Calculations on a Ca–Ge defect pair (Ca_Ga–Ge_Ga) in wurtzite gallium nitride (space group P63mc, No. 186) (charge +1, spin 1/2, about C1 symmetry, nucleus: N with 3 Ga at 1.96 to 1.98 Å and 1 Ca at 2.25 Å, with the most spin) with r2SCAN on HSE06 geometries yield a ¹⁴N quadrupole coupling constant e²qQ/h of 2.76 MHz and an atomic spin population (Voronoi partitioning) of 0.642 electrons.
Calculations on the reaction AlH3(N(CH3)3)* → AlH3* + N(CH3)3* on Mo(110) precovered with 2.3 (Cp) per nm² (surface cell area 1.75 nm²) with harmonic transition-state theory on RPBE//rev-vdW-DF2 (remark: may be too fast, as any rise to the separated fragments isn't counted) yield a log10 of the reactive sticking coefficient at 300 °C, neglecting site blocking by the layer of 0.0.
Calculations on the transfer of one hydrogen atom from Ni(CH2CHCH2)2* to the surface, leaving Ni(CH2CHCH2)(CH2CHCH)*, on Cl-modified NiSi(111) (Ni/Si-terminated, 5.2 preadsorbed Cl/nm²) (surface cell area 1.16 nm²) with r2SCAN+rVV10//rev-vdW-DF2 (remark: the same calculation in rev-vdW-DF2 missed its lab check on clean surfaces' barriers; the layer rearranges into a higher form than its reference, and a lower one may exist; the barrier may be too high, as the path starts above the reactants' lowest state; the search may have missed a lower arrangement of the layer) yield an activation barrier relative to the adsorbed reactant of 1.26 eV.
Calculations on the etch reaction InF3(s) + 2 Hacnac(g) → InF(acnac)2(g) + 2 HF(g) (acnac = 4-iminopent-2-en-2-olate) of InF3 bulk (space group R-3c) with ωB97M-V//r2SCAN+rVV10 (remark: only r2SCAN+rVV10 has a lab check's verdict) yield a ΔE_rxn per atom removed (overall reaction) of 2.16 eV.
Calculations on a surface O atom (bonded to 3 La, and to Mo of the adsorbate; 0.3 Å above the adsorbate-free surface's top heavy atom) beside intact adsorbed MoO2Cl2 on bare h-La2O3(0001) (0.83 nm⁻² coverage) with r2SCAN ΔSCF on r2SCAN+rVV10 geometries (remark: its lab check passed, but had no case like this; the substrate's O line converged slowly; a little less sure, as it converged slowly) yield an O 1s core-level shift with respect to the substrate line of 1.77 eV and an O 1s final-state shift vs. the substrate line of 0.12 eV.
With DD-r2SCAN + one-dimensional multiphonon theory with HSE06 coupling, we obtain for Mo on Al's site in α-Al2O3 (space group R-3c) (net spin 0 μB at charge +3 and 1 μB at charge +2) (remark: the carrier changes its orbital on the way; the repulsion is overstated; such values missed their lab check badly, and real capture can be far faster) a hole capture cross section by direct multiphonon emission at 300 K for the defect in charge state +2 of 2.1e-22 cm².
Calculations on the reaction MoBr4(g) + 4 SiH3Cl(g) → MoSi2(s) + SiBr4(g) + SiCl4(g) + 6 H2(g) with ωB97M-V with measured sublimation enthalpies and rev-vdW-DF2's formation energy of the solid (remark: this method missed its lab check) yield a ΔrH(298 K) of -5.15 eV.
Calculations on O-vacancy defect near the interface between Si4O5N2 and Si(001) (z = 0.6 Å into Si, with z = 0 at interface 2) with r2SCAN (remark: one site in one model; shallow levels aren't counted; a nearby site is lower; a lower state of another sort isn't counted) yield a thermodynamically stable charge state across the entire band gap of Si of 0.00 e.
Calculations on substitutional Ir on the In site (Ir_In) in cubic indium oxide (charge +1, spin 1/2, on the In site with 6 O at a mean 2.18 Å, about Ci symmetry, nucleus: In with 6 O at 2.11 to 2.29 Å, 3.35 Å from the atom with the most spin, mean of 2 alike) with HSE06 (remark: the sign means little, as η is near 1) yield a ¹¹⁵In nuclear quadrupole coupling constant of -152 MHz and a ηQ of 1.
Calculations on the surface step H2O* + Cl* → HCl* + OH* on the (100) face of rhodium with harmonic transition-state theory on r2SCAN+rVV10//rev-vdW-DF2 (remark: the same calculation in rev-vdW-DF2 missed its lab check on barriers; only an estimate, as no saddle converged; a reactant or product has no intact minimum) yield a 200 °C forward rate constant per site at unit coverages, log10(k/s⁻¹) of -5.2, a 300 °C forward rate constant per site at unit coverages, log10(k/s⁻¹) of -2.0 and a 400 °C forward rate constant per site at unit coverages, log10(k/s⁻¹) of 0.2.
Calculations on the reaction Ru(C2H5)Cp(CO)2* + O* → Ru(C2H4)Cp(CO)2* + OH* on Ru(10-11) with harmonic transition-state theory on optB88-vdW//rev-vdW-DF2 (remark: the same calculation in rev-vdW-DF2 missed its lab check on barriers; the barrier may be far too high, as the path may not begin at the reactant's lowest pose; only an estimate, as no saddle converged; further bonds break past the saddle) yield a 200 °C forward rate constant per site at unit coverages, log10(k/s⁻¹) of 1.0, a 300 °C forward rate constant per site at unit coverages, log10(k/s⁻¹) of 3.0 and a 400 °C forward rate constant per site at unit coverages, log10(k/s⁻¹) of 4.5.
With r2SCAN on r2SCAN+rVV10 geometries, we obtain for a surface F atom (bonded to Al, and to Ga of the adsorbate; 0.1 Å below the adsorbate-free surface's top heavy atom; one of 2 alike) beside reacted GaMe3 (split into C2H6Ga (on Al and F) and CH3 (on Al)) on F/AlN(0001) at θ = 0.75 F per surface Al (1.00 nm⁻² coverage) (remark: the slab has an unscreened polarization field; other products may be lower) a net Bader charge of the fluorine atom in the ground state of -0.84 e, a Bader charge on F in the core-hole state, including the charge of the hole of -0.05 e and a max–min spread in initial-state F 1s chemical shifts among like atoms of 0.06 eV.
With ωB97M-V//ωB97X-D3(BJ), we obtain for gaseous MoH4 a spin multiplicity of the ground state of 3.
Calculations on a Si atom (in SiH; bonded to H, and to 4 W of the surface) of the adsorbed product of the step SiH3* → SiH2* + H* (earlier: SiH4 dissociates at its bond to H) on bare W(110) (coverage 0.88 per nm²) with PBEsol ΔSCF on r2SCAN+rVV10 geometries (remark: not checked against measurements; the product may have lower forms) yield an EB(Si 2p3/2) + Φ(adsorbate-free surface) − EB(Si 2p3/2 of Si bonded to 4 H in gas-phase SiH4) of -2.78 eV.
Calculations on the reaction Ge-Se + HF → Ge-F + H-Se of one molecule with one Ge-Se bond in amorphous GeSe2 (at one 2.56 Å bond picked for a low transition state, with the attacked Ge bonded to 2 Se, and the leaving Se to 2 Ge at an angle of 111° to the bond) with transition-state theory on r2SCAN+rVV10 (remark: not checked against measurements; a learned potential made the glass; other bonds change too; may be several orders of magnitude too high; no tunnelling or back reaction) yield a common logarithm of the rate constant in s⁻¹ at T = 25 °C, given a molecule neighboring the bond of 4.2 and a log10 of the number of reactions per bond per second at 25 °C when equilibrated with the gas at 1 bar of -0.7.
With PBEsol, we obtain for the band of the Si-O stretch of OH bonded to Si (the lower in wavenumber of 2 such; 2 modes per cell) at the reacting site after the step O-H* + SiMe3(OMe) → O-SiMe2(OMe)* + CH4 on OH-terminated amorphous SiO2 (4.1 OH nm⁻²) (cell area 1.5 nm²) (remark: such values missed their lab check in r2SCAN+rVV10; one small patch, and a learned potential made the glass; the product may have lower forms) an intensity-weighted average harmonic wavenumber of 941 cm^-1.
Calculations on a B–O defect pair (B_N–O_N) in h-boron nitride (at the measured lattice, charge 0, spin 1/2, about C1 symmetry, nucleus: B with 2 N at 1.45 Å and 1 B at 1.58 Å, 1.58 Å from the atom with the most spin) with HSE06 yield a boron-11 quadrupole coupling constant (QCC) of 4.46 MHz, a ηQ of 0.53, an atomic spin population (Voronoi partitioning) of 0.073 electrons, a s-projected spin magnetization within the atom's PAW sphere of -0.002 electrons and a p-orbital spin population in the atom's PAW sphere of 0.024 electrons.
With PBEsol on HSE06 geometries, we obtain for W on Hf's site next to interstitial O in HfZrO4 (space group Pc) (polar orthorhombic phase, Hf and Zr in alternate (001) planes, charge +1, spin 1/2, about C1 symmetry, nucleus: W with 7 O at 1.91 to 2.10 Å, part of the defect, 1.95 Å from the atom with the most spin) (remark: transition-metal guests' couplings missed their lab check; this charge is never the stable one; the PAW potential made test molecules' isotropic parts too large; the isotropic part lacks core polarization) a ¹⁸³W isotropic hyperfine coupling constant of -26.8 MHz.
Calculations on the reaction Si-N + H2S → Si-SH + H-N of one molecule with one Si-N bond in a-SiOCN containing 11 at.% H (Si40O40N18C10H14 cell) (a single 1.74 Å bond taken as typical, Si under attack has 2 Si–O and 2 Si–N bonds, leaving N bridges 3 Si with angles of 107° and 124° to the attacked bond) with transition-state theory on r2SCAN+rVV10 (remark: not checked against measurements; the glass is a bond-switching model; rough, as the saddle's unstable mode wasn't resolved; no tunnelling or back reaction) yield a pre-exponential factor including the ZPE term at 900 °C (log10 of the value in s⁻¹) of 10.6.
With binary-encounter-Bethe (BEB) theory on G0W0 levels//ωB97X-D3(BJ), we obtain for gaseous CH3I (name: iodomethane) (remark: not checked against measurements) an electron energy at which the ionization cross section peaks of 59 eV.
With HSE06 on r2SCAN geometries, we obtain for an O atom (bonded to 3 In; 3.98 Å from the defect) at an O vacancy holding one H (charge -1; as H on metal; the missing O was bonded to 2 In, 1 Ga and 1 Zn; nearest metals Ga at 1.8 Å, In at 2.1 Å, In at 2.2 Å, Zn at 2.2 Å and In at 3.5 Å) in amorphous In-Ga-Zn oxide (In:Ga:Zn = 5:1:3) (remark: such values missed their lab check; a learned potential made the glass; it may ionize in a larger cell; metals trap two of the electrons, and in HSE06 such forms are almost never as stable as charge +1; the sign means little, as η is near 1) a ¹⁷O quadrupole coupling C_Q (eQV_zz/h) of -4.26 MHz.
With r2SCAN, we obtain for Sc diffusion along the coincidence interface of Rh(111) with O-terminated α-quartz SiO2(0001) (matched at 13:4 surface cells, rotated by 13.9°, SiO2 strained by -1.5% and -1.5%) (remark: this method missed its lab check; an idealized interface; metastable, as the host can rebuild around the defect) an E_seg relative to the most stable bulk Rh site (negative = bound) of -3.08 eV.
With DD-r2SCAN, we obtain for an As–vacancy defect pair (As_Ga–V_Ga) in ZB gallium arsenide (net magnetization 0 μB (q = -1), 1 μB (q = -2)) (remark: such values missed their lab check) an emission FWHM at 0 K for hole capture in charge state -2 of 0.13 eV.
Calculations on a Zn atom (bonded to 4 O at 1.88 to 2.12 Å) in amorphous InGaZnO_x (In/Ga/Zn molar ratio 1/1/2) (no defects, quench #7) with r2SCAN (remark: such values missed their lab check; a learned potential made the glass) yield a nuclear quadrupole coupling constant C_Q of ⁶⁷Zn of 24.7 MHz and an asymmetry parameter η of the electric field gradient tensor of 0.84.
Calculations on a vacancy of Mg in MgO (space group Fm-3m) (net spin 4 μB at charge +2 and 3 μB at charge +1) with HISS (remark: the spin is unsure; the carrier changes its orbital on the way; such barriers missed their lab check, and real ones can be far lower) yield a classical hole capture barrier at charge +1 from the configuration coordinate diagram of 0.14 eV and an activation barrier for capture of a hole at charge +1, Marcus model of 0.12 eV.
With HSE06, we obtain for H_i in a-In-Ge-O (In:Ge = 5:1) (155-atom model no. 2) (remark: a learned potential made the glass; the activation energy is too high, to judge by measurements on In-Ga-Zn oxides; corrected for the glass's own relaxation) a long-range diffusion barrier relative to the most stable site, q = +1 of 1.44 eV.
With PBEsol, we obtain for the band of the Si-Cl stretch of Cl bonded to Si (mixed with the antisymmetric Si-C stretch of C bonded to four Si; 2 modes per cell) at the reacting site after the step SiH2Cl2(g) → SiH2Cl* + Cl* (at the two atoms of one dimer (bare Si and bare C)) on otherwise H-passivated Si(001)-(2×1) surface (cell area 2.4 nm²) (remark: the product may have lower forms) an average length of the bonds undergoing the stretching vibration of 2.067 Å.
Calculations on a Pca2_1 Hf0.5Zr0.5O2(111) ferroelectric capacitor with Ir(111) electrodes under short-circuit boundary conditions (6 cation planes thick, ordered alloy, fcc Ir strained to fit the film, abrupt single-domain model, polarization counted from cubic fluorite, with 1 O removed for each outermost cation at its top interface, polarized away from the top interface) with r2SCAN+rVV10 (remark: the same calculation in HSE06 missed its lab check) yield an EC − EF at the interface that the polarisation points away from of 1.62 eV, an electron barrier Φe at the interface with positive bound polarization charge of 2.19 eV, a hole barrier Φh at the interface with negative bound polarization charge of 2.96 eV and a p-type Schottky barrier with polarisation pointing towards the interface of 2.39 eV.
With transition-state theory with Eckart tunneling on ωB97M-V//ωB97X-D3(BJ), we obtain for the gas-phase protolysis Rh(Me-amd)(CO)2 + N2H4 → Rh(NH2NH)(CO)2 + HMe-amd (HMe-amd: N,N'-dimethylacetamidine, Me-amd: N,N'-dimethylacetamidinate) (remark: this method missed its lab check on rates; overstated, as the saddle lies below the reactants) a log10 rate constant (cm3 molecule-1 s-1, 100 °C, high-P limit) of -13.8, a log10 rate constant (cm3 molecule-1 s-1, 200 °C, high-P limit) of -13.3, a log10 rate constant (cm3 molecule-1 s-1, 300 °C, high-P limit) of -13.5 and a log10 rate constant (cm3 molecule-1 s-1, 400 °C, high-P limit) of -13.7.
Calculations on Cd diffusion via vacancies in ditungsten carbide (space group P-31m, No. 162) (occupying the W lattice site, associated with a missing W atom) with r2SCAN (remark: not checked against measurements) yield an Eb(solute–vacancy), with Eb > 0 for attraction of 0.47 eV.
Calculations on a Ga atom (with a share of the trapped electrons; neighbours O at 1.88, 1.96, 2.00 and 2.22 Å; nearest metal In at 2.86 Å; 1.57 Å from the defect) at an O vacancy with one H 2.1 Å away (charge -1; as H on metal; the missing O was bonded to 2 In and 1 Ga; the metals nearest to the vacant site are Ga at 1.6 Å, In at 2.0 Å, In at 2.2 Å, In at 3.7 Å and Ga at 3.7 Å) in amorphous In-Ga oxide (In:Ga = 1:1) with r2SCAN (remark: such values missed their lab check; a learned potential made the glass; it may ionize in a larger cell; metals trap two of the electrons, and in HSE06 such forms are almost never as stable as charge +1) yield a ⁷¹Ga quadrupole coupling constant (C_Q) of -19.5 MHz and an asymmetry parameter η of the electric field gradient tensor of 0.72.
Calculations on the band of the umbrella of CH3 bonded to N (mixed with the antisymmetric deformation of CH3 bonded to N; 6 modes per cell) at the reacting site after the step C-H* + Hf(NMe2)4 → C-Hf(NMe2)3* + HNMe2 on H-terminated diamond(111) (one H per surface C atom) (cell area 0.9 nm²) with r2SCAN+rVV10 (remark: the product may have lower forms) yield a min. harmonic freq. in the band of 1416 cm^-1 and a highest harmonic frequency in the band of 1453 cm^-1.